Simulation summary

When hexagonal dilithium peroxide (P63/mmc) (+1.5% strain applied along the [1-100] axis) is calculated with MACE-MPA-0 (machine-learned potential), the E_strain is 0.821 meV/atom and the tension-positive uniaxial stress is 2.026 GPa.
We ran BLYP on CaLaIr3Rh (R-3m) (at the lattice parameters of SrCaIr3Rh) and found that its density of states N(E) averaged over approximately EF ± 0.4 eV is 0.788 states/eV per atom.
When CTi2 (P-3m1) is calculated with GFN1-xTB (tight binding), the polycrystalline shear modulus in the Voigt-Reuss-Hill approximation is 96.32 GPa, the E_Hill is 250.3 GPa, the C11 is 331.8 GPa, the C12 is 130.1 GPa, the C13 is 147.4 GPa and the C33 is 361.0 GPa.
We ran HSE12 on Hg2Cd3Se4Te (Imm2) ((100) biaxial strain, ε = -2%) and found that its computed minimum vertical band gap is 0.804 eV.
We ran TASK on GeSiC (I41md) and found that its computed band gap Eg is 0.00 eV.
When Mg3WAu12 (P4/mmm) is calculated with TM, the computed band gap Eg is 0.00 eV.
When KV2S2O (P4/mmm) (-0.8% biaxial strain in the (001) plane) is calculated with PET-OMat-S (machine-learned potential), the mean atomic volume is 18.9 Å³ per atom.
We ran GGA-PBEsol on CoAgRu6 (P2/m) (at the lattice parameters of CoAgCu6) and found that its magnetization M is 0.12 Bohr magnetons per atom.
We ran TM on BaRuPtO6 (P-31c) (remark: doubtful: it includes the strain energy of another functional's geometry) and found that its configurational energy (P312 ordering taken as zero) is -0.003 meV/atom.
When Ba2NiAl (R3m) is calculated with r2SCAN meta-GGA, the mean atomic volume is 37.1 Å³ per atom.
We ran r2SCAN meta-GGA on In4SnC2S (P-6m2) and found that its density of states N(E) averaged over approximately EF ± 0.2 eV is 0.168 states/eV per atom.
When La2ScInO6 (C2/m) is calculated with HSE06 hybrid DFT (remark: doubtful), the hole effective mass (harmonic mean over directions) is 2.026 m_e.